Simulation summary

At the r2SCAN level, magnesium fluorosilicate (MgSiF$_{6}$) (P$\bar{3}$1c) shows an E$_{form}$ of -3.6 eV/atom.
According to r2SCAN, Co$_{2}$VCa$_{2}$Ge$_{5}$ (Ibam) has an E$_{form}$ of -0.4 eV/atom.
According to r²SCAN+rVV10, SrTlBr$_{3}$ (Pnma) has an E$_{form}$ of -1.8 eV/atom.
At the PBE level, VCrFeO$_{7}$ (Pm) shows an E$_{form}$ of -1.8 eV/atom.
At the r2SCAN level, Li3N (R3m) shows an E$_{form}$ of -0.4 eV/atom. Experimentally, Li3N (P6/mmm) has a formation enthalpy of -164 kJ/mol.
At the r2SCAN level, PtNiTa (P2$_{1}$/m) shows an E$_{form}$ of -0.6 eV/atom.
According to r2SCAN, ZrOs$_{2}$Si (Fm$\bar{3}$m) has an E$_{form}$ of -0.4 eV/atom.
According to r2SCAN, GaZnNi$_{2}$ (Fm$\bar{3}$m) has an E$_{form}$ of -0.3 eV/atom.
At the r2SCAN level, Cs11Ni9O20 (P1) shows an E$_{form}$ of -1.3 eV/atom.
At the r²SCAN+U level, cesium nickel chloride (CsNiCl$_{3}$) (Pm$\bar{3}$m) shows an E$_{form}$ of -1.5 eV/atom.
At the r2SCAN level, VCuK$_{2}$S$_{4}$ (Fddd) shows an E$_{form}$ of -1.2 eV/atom.
According to PBE, Os5ZnB4 (P3m1) has an E$_{form}$ of -0.2 eV/atom.
According to r²SCAN+rVV10, NaCuZrTe3 (Pnma) has an E$_{form}$ of -0.9 eV/atom.
According to r2SCAN, Ta$_{3}$CeO$_{9}$ (Pmmm) has an E$_{form}$ of -3.3 eV/atom.
According to r²SCAN+U, CrMnAsO$_{6}$ (P4$_{2}$nm) has an E$_{form}$ of -1.8 eV/atom.
According to PBE, L10 IrTi has an E$_{form}$ of -0.8 eV/atom.
According to r²SCAN+D4, V$_{2}$ZrH$_{4}$ (I4$_{1}$/a) has an E$_{form}$ of -0.4 eV/atom.
According to r²SCAN+rVV10, PdK$_{4}$P$_{2}$I$_{2}$ (Cmcm) has an E$_{form}$ of -1.0 eV/atom.
According to r2SCAN, orthorhombic copper germanate has an E$_{form}$ of -1.4 eV/atom.
According to r²SCAN+rVV10, Sr2SeI2 (Pnma) has an E$_{form}$ of -2.1 eV/atom.
According to r²SCAN+rVV10, PbTl$_{2}$O$_{2}$ (Pnma) has an E$_{form}$ of -0.9 eV/atom.
At the r2SCAN level, Ir$_{5}$Si$_{3}$ (Pbam) shows an E$_{form}$ of -0.5 eV/atom.
At the PBE level, PdHfSb (Pnma) shows an E$_{form}$ of -0.6 eV/atom.
At the r²SCAN+rVV10 level, RuBaP (P4/nmm) shows an E$_{form}$ of -1.0 eV/atom.